Calculated properties

NiSi (nickel monosilicide) (space group Pnma, No. 62), freestanding 1.28 nm (100) film, 20 atomic layers, Si termination top and bottom, bulk-truncated d12(Si–Ni) = 0.87 Å, ordered Cl adatoms (5.4 nm⁻²) on the top face only | DFT-r2SCAN (remark: not checked against measurements) | adsorption energy per Cl atom relative to ½ Cl2 (negative = bound, no ZPE) -2.34 eV
NbP (niobium monophosphide) (space group I41md, No. 109), freestanding 1.09 nm (112) film, 10 atomic layers thick, inequivalent surfaces, Nb-terminated top covered by an ordered chlorine overlayer at 3.4 atoms nm⁻² | RPBE on rescaled r2SCAN geometries (remark: not checked against measurements) | adsorption energy per Cl atom relative to ½ Cl2 (negative = bound, no ZPE) -2.82 eV